Calculated properties

Q: What does DFT-PBE give for BaPbRu2O6 (space group Imm2)?
A: The volume per atom is 13.0 Å³ per atom.

Task: estimate the GFN1-xTB (tight binding) result for MoSi3C4 (space group P3m1) (+4.5% shear deformation between [11-20] and [1-100]).
Answer: DOS near EF (about ±0.2 eV) 0.401 states/eV per atom, energy relative to the unstrained structure 6.430 meV/atom and tangential stress 4.038 GPa

Task: estimate the PET-OMAD-S (machine-learned potential) result for SnSeTe (space group P3m1) (remark: doubtful: it includes the strain energy of another functional's geometry).
Answer: E_form -0.21 eV per atom

Q: What does DFT-PBEsol give for GeSiC (space group P3m1)?
A: The unit-cell parameter a is 3.299 Å, the lattice parameter c is 8.713 Å, the density ρ is 4.559 g/cm³ and the ⟨dNN⟩ is 2.001 Å.

Task: estimate the PET-MAD-S 1.6 (machine-learned potential) result for SiGe (space group P2/c).
Answer: volume per atom 16.9 Å³ per atom

Task: estimate the DFT-PBEsol result for AgCd2AlS4 (space group Pmn2_1).
Answer: volume per atom 22.7 Å³ per atom

Q: What does DFT-PBE give for silicon dioxide (space group I4_1/amd) (pressure: 1.5 GPa) (remark: doubtful)?
A: The ΔH relative to Fd-3m is 151.8 meV/atom.

Task: estimate the GW (G0W0@PBEsol) result for Li2LaBiS4 (space group C2/m).
Answer: calculated E_gap 2.81 eV

Task: estimate the DFT-PBE result for rubidium hydroxide (space group P2_1/m) (biaxially strained by +1.6% in the (001) plane).
Answer: volume per atom 18.5 Å³ per atom

Task: estimate the DFT-r2SCAN result for Mn2Fe3Co3 (space group Pmm2).
Answer: DOS near EF (about ±0.2 eV) 1.019 states/eV per atom, spin polarization P close to the Fermi level -50.79 % and maximum spin magnetic moment on a single atom 2.951 μ_B

Task: estimate the DFT-PBEsol result for Ta2CS (space group R-3m) (biaxially strained by -2.4% in the (10-10) plane).
Answer: DOS near EF (about ±0.2 eV) 0.326 states/eV per atom, mean Fermi velocity ⟨vF⟩ 5.899 10⁵ m/s, energy relative to the unstrained structure 22.06 meV/atom and average in-plane stress (σxx + σyy)/2 (tensile > 0) -11.13 GPa

Task: estimate the DFT-HSE06 result for BiSb3SeTe5 (space group Cm) (remark: doubtful: the step to a band edge, which was taken from another method's bands, may not hold here).
Answer: calculated E_gap 0.00 eV

Q: What does DFT-PBEsol give for Mg2ZnO3 (space group P-3m1) (biaxially strained by -2.4% in the (0001) plane) (remark: without LO-TO splitting)?
A: The top zone-centre optical mode is 642 1/cm.

Task: estimate the SevenNet-l3i5 (machine-learned potential) result for InNa7O4 (space group Cmmm).
Answer: volume per atom 17.5 Å³ per atom

Task: estimate the DFT-PBE result for ordered Mg0.75Zn0.25O (space group R-3m) (uniaxial [0001] strain of -0.5%).
Answer: unit-cell parameter a 3.027 Å, lattice parameter c 29.43 Å, density ρ 4.313 g/cm³, ⟨dNN⟩ 2.127 Å, shortest O–X distance (X in the first shell) 2.115 Å and distance from oxygen to the furthest atom in its first coordination sphere 2.163 Å

Task: estimate the r²SCAN+rVV10 result for a sheet of LaOBiS2 (+1% biaxial strain in its plane).
Answer: E_vac − E_CBM 4.35 eV

Task: estimate the MACE-MPA-0 (machine-learned potential) result for ordered Sn0.25Si0.75O2 (space group P3m1).
Answer: E_form -2.50 eV per atom

Q: What does DFT-r2SCAN give for ordered Ge0.8Si0.2 (space group I-4m2)?
A: The unit-cell parameter a is 3.976 Å, the lattice parameter c is 28.10 Å, the density ρ is 4.765 g/cm³ and the ⟨dNN⟩ is 2.430 Å.

Task: estimate the rev-vdW-DF2 result for Re2O4Cl5 (space group P1) (+1.5% biaxial strain in the (001) plane) (remark: doubtful).
Answer: electron band mass 4.28 mₑ

Task: estimate the DFT-PBEsol result for ordered Ge0.75Si0.25 (space group R3m).
Answer: volume per atom 22.3 Å³ per atom

Q: What does DFT-r2SCAN give for Pb2ZrTaO6 (space group P4/mmm) (pressure: 12 GPa)?
A: The relative change in volume ΔV/V0 is -5.558 %.

Task: estimate the SevenNet-l3i5 (machine-learned potential) result for CuAuGa2Se4 (space group I-4).
Answer: bulk modulus B0 57 GPa

Q: What does Stillinger-Weber (force field) give for a 2D sheet of MoSTe (under an in-plane biaxial strain of -1.5%)?
A: The wavenumber of the lowest-lying optical phonon at the Brillouin zone centre (negative if imaginary) is 157.7 1/cm.

Q: What does DFT (LDA) give for Hg2Cd4Se5Te (space group P3m1) (keeping the Hg2Zn4Se5Te lattice)?
A: The calculated E_gap is 0.00 eV.